DFT results

Crystal & Space group & Method & Result \\
\hline
Ca$_{2}$Zn$_{7}$F$_{18}$ & P$\bar{1}$ & r²SCAN & mean Bader basin volume V$_{Bader}$ of Ca 12.6 Å^3; mean Bader basin volume V$_{Bader}$ of Zn 8.7 Å^3; mean Bader basin volume V$_{Bader}$ of F 13.2 Å^3 \\
Ba$_{3}$Sr$_{3}$Pd$_{4}$ & Amm2 & r²SCAN & mean Bader basin volume V$_{Bader}$ of Ba 30.5 Å^3; mean Bader basin volume V$_{Bader}$ of Sr 28.3 Å^3; mean Bader basin volume V$_{Bader}$ of Pd 36.9 Å^3 \\
ScPd3Au2 & Cmmm & r²SCAN & mean Bader basin volume V$_{Bader}$ of Sc 9.8 Å^3; mean Bader basin volume V$_{Bader}$ of Pd 16.8 Å^3; mean Bader basin volume V$_{Bader}$ of Au 18.8 Å^3 \\
tin(II) selenide (SnSe) & Cmcm & r2SCAN+rVV10 & mean Bader basin volume V$_{Bader}$ of Sn 31.3 Å^3; mean Bader basin volume V$_{Bader}$ of Se 34.7 Å^3 \\
NbSe$_{2}$S & P2$_{1}$/m & r2SCAN+rVV10 & mean Bader basin volume V$_{Bader}$ of Nb 12.6 Å^3; mean Bader basin volume V$_{Bader}$ of Se 24.2 Å^3; mean Bader basin volume V$_{Bader}$ of S 20.4 Å^3 \\
Ag3Mg2SnS6 & C2/m & r²SCAN & mean Bader basin volume V$_{Bader}$ of Ag 17.8 Å^3; mean Bader basin volume V$_{Bader}$ of Mg 5.8 Å^3; mean Bader basin volume V$_{Bader}$ of Sn 14.5 Å^3; mean Bader basin volume V$_{Bader}$ of S 24.8 Å^3 \\
Hf$_{2}$Pt$_{3}$Cu & P4mm & r²SCAN & mean Bader basin volume V$_{Bader}$ of Hf 12.2 Å^3; mean Bader basin volume V$_{Bader}$ of Pt 20.7 Å^3; mean Bader basin volume V$_{Bader}$ of Cu 13.5 Å^3 \\
C$_{24}$H$_{26}$N$_{8}$ & P$\bar{1}$ & r2SCAN+rVV10 & mean Bader basin volume V$_{Bader}$ of C 8.9 Å^3; mean Bader basin volume V$_{Bader}$ of H 6.5 Å^3; mean Bader basin volume V$_{Bader}$ of N 14.9 Å^3 \\
Y4Rh2Ag & R-3m & r²SCAN & mean Bader basin volume V$_{Bader}$ of Y 17.3 Å^3; mean Bader basin volume V$_{Bader}$ of Rh 35.1 Å^3; mean Bader basin volume V$_{Bader}$ of Ag 25.2 Å^3 \\
PrPtSb & P6$_{3}$mc & r²SCAN & mean Bader basin volume V$_{Bader}$ of Pr 20.8 Å^3; mean Bader basin volume V$_{Bader}$ of Pt 27.1 Å^3; mean Bader basin volume V$_{Bader}$ of Sb 26.7 Å^3 \\
TiCuGa & P$\bar{6}$m2 & r²SCAN & mean Bader basin volume V$_{Bader}$ of Ti 11.0 Å^3; mean Bader basin volume V$_{Bader}$ of Cu 15.3 Å^3; mean Bader basin volume V$_{Bader}$ of Ga 16.8 Å^3 \\
Sr2Au9Al3 & C2/c & r²SCAN & mean Bader basin volume V$_{Bader}$ of Sr 16.9 Å^3; mean Bader basin volume V$_{Bader}$ of Au 24.4 Å^3; mean Bader basin volume V$_{Bader}$ of Al 7.3 Å^3 \\
Al$_5$PtPdSr & Imm2, no. 44 & r²SCAN & mean Bader basin volume V$_{Bader}$ of Sr 18.9 Å^3; mean Bader basin volume V$_{Bader}$ of Pd 34.7 Å^3; mean Bader basin volume V$_{Bader}$ of Pt 38.9 Å^3; mean Bader basin volume V$_{Bader}$ of Al 11.8 Å^3 \\
Bi$_{4}$V$_{2}$O$_{11}$ & P1 & r²SCAN & mean Bader basin volume V$_{Bader}$ of Bi 18.1 Å^3; mean Bader basin volume V$_{Bader}$ of V 7.1 Å^3; mean Bader basin volume V$_{Bader}$ of O 13.8 Å^3 \\
dipotassium telluride (K$_{2}$Te) & Fm$\bar{3}$m & r2SCAN+rVV10 & mean Bader basin volume V$_{Bader}$ of K 25.6 Å^3; mean Bader basin volume V$_{Bader}$ of Te 71.6 Å^3 \\
BaPd$_{2}$Bi$_{2}$ & P2$_{1}$/m & r2SCAN+rVV10 & mean Bader basin volume V$_{Bader}$ of Ba 27.0 Å^3; mean Bader basin volume V$_{Bader}$ of Pd 23.1 Å^3; mean Bader basin volume V$_{Bader}$ of Bi 28.4 Å^3 \\